First-principles data

Crystal & System & Theory & Remark & Apparent activation energy relative to the gas-phase reactant [eV] \\
\hline
the reaction (CH3)3CNH2* → CH3C(CH2)(CH3)NH2* + H* on Ru(0001) precovered with 4.9 C2H5 per nm² & 1.02 nm² cell & optB88-vdW//rev-vdW-DF2 & the same calculation in rev-vdW-DF2 missed its lab check on clean surfaces' barriers; the layer has a lower arrangement that the search missed; the layer rearranges into a higher form than its reference, and a lower one may exist; the search may have missed a lower arrangement of the layer; any barrier to entering the layer is left out & 0.12 \\